Formula; Space group; System; Theory; Result
tetragonal Cu2InBSe4; I-4; -; r2SCAN meta-GGA; "unit-cell edge length a 5.513 Å; cell parameter along the c axis 10.84 Å"
hexagonal Ti4C3Bi; P6_3/mmc; titanium-site hafnium (Hf_Ti) (6-fold site), 12.5% Hf-doped; r2SCAN meta-GGA; "unit-cell edge length a 3.202 Å; cell parameter along the c axis 23.83 Å; avg. dopant–NN distance (6 neighbors) 2.311 Å; change in cell volume per atom 2.430 %"
triclinic Ga7AlN5As3; P1; gallium-site cadmium (Cd_Ga) (site 7 of 7), sublattice concentration 1/14; r2SCAN meta-GGA; "unit-cell edge length a 3.460 Å; lattice parameter b 6.023 Å; cell parameter along the c axis 12.19 Å; avg. dopant–NN distance (3 neighbors) 2.295 Å; change in cell volume per atom 1.450 %"
orthorhombic NiCo2Ge2; Pmma; -; r2SCAN meta-GGA; "unit-cell edge length a 4.916 Å; lattice parameter b 3.777 Å; cell parameter along the c axis 6.588 Å"
monoclinic Na5InS4; P2_1/m; -; r2SCAN meta-GGA; "unit-cell edge length a 6.768 Å; lattice parameter b 8.767 Å; cell parameter along the c axis 7.822 Å"
β-MoGe2; I4/mmm; Au substituting for Mo, 1 in 16; r2SCAN meta-GGA; "unit-cell edge length a 3.332 Å; cell parameter along the c axis 8.226 Å; avg. dopant–NN distance (10 neighbors) 2.791 Å; change in cell volume per atom 1.182 %"
hexagonal HfZrN2; P-6m2; hafnium-site titanium (Ti_Hf), sublattice concentration 1/9; r2SCAN meta-GGA; "unit-cell edge length a 3.149 Å; cell parameter along the c axis 5.446 Å; avg. dopant–NN distance (6 neighbors) 2.240 Å; change in cell volume per atom -0.806 %"
monoclinic Mg2Cd2ZnS5; Cm; zinc-site silver (Ag_Zn), sublattice concentration 1/5; HSE06 hybrid DFT; "unit-cell edge length a 13.43 Å; lattice parameter b 4.067 Å; cell parameter along the c axis 9.887 Å; avg. dopant–NN distance (4 neighbors) 2.506 Å; change in cell volume per atom 0.572 %"
monoclinic Rb2ThSnS4; P2/m; rubidium-site strontium (Sr_Rb) (site 2 of 2), sublattice concentration 1/8; r2SCAN meta-GGA; "unit-cell edge length a 7.401 Å; lattice parameter b 4.213 Å; cell parameter along the c axis 7.816 Å; avg. dopant–NN distance (6 neighbors) 3.214 Å; change in cell volume per atom -2.780 %"
triclinic Ta3Si; P1; -; r2SCAN meta-GGA; "unit-cell edge length a 5.117 Å; lattice parameter b 7.690 Å; cell parameter along the c axis 7.690 Å"
tetragonal Mg4In3Ga; P4/mmm; -; r2SCAN meta-GGA; "unit-cell edge length a 3.207 Å; cell parameter along the c axis 16.88 Å; calculated density 4.891 g/cm^3; mean NN distance 3.062 Å; min. internuclear distance 2.891 Å"
CdHgSSe; P3m1; I substituting for S (next to 4 Cd), 1 in 9; r2SCAN meta-GGA; "unit-cell edge length a 4.319 Å; cell parameter along the c axis 21.04 Å; avg. dopant–NN distance (4 neighbors) 3.063 Å; change in cell volume per atom 3.232 %"
monoclinic La2CoAg; P2_1/m; -; r2SCAN meta-GGA; "unit-cell edge length a 5.844 Å; lattice parameter b 4.582 Å; cell parameter along the c axis 8.083 Å; calculated density 7.259 g/cm^3; mean NN distance 2.705 Å; angle between the a and c axes of the conventional cell 110.0 degrees"
LaIr4Ge6; -; thin (001)-oriented layer, ca. 9 Å thick, in the ordered crystal's own setting; GGA-PBEsol; "unit-cell edge length a 6.653 Å; mean NN distance 2.496 Å; geometric thickness (center to center of the outermost atoms) 8.325 Å"
monoclinic Ga5N2As2Sb; Cm; -; r2SCAN meta-GGA; "unit-cell edge length a 12.31 Å; lattice parameter b 3.746 Å; cell parameter along the c axis 9.232 Å; calculated density 5.829 g/cm^3; mean NN distance 2.182 Å; angle between the a and c axes of the conventional cell 119.8 degrees"
Fe3Co4NiB4; Cmm2; Zn substituting for Fe (next to 4 B, 8 Co, 1 Fe and 2 Ni), 1 in 9; r2SCAN meta-GGA; "unit-cell edge length a 4.154 Å; lattice parameter b 7.215 Å; cell parameter along the c axis 7.063 Å; avg. dopant–NN distance (15 neighbors) 2.495 Å; change in cell volume per atom 0.399 %"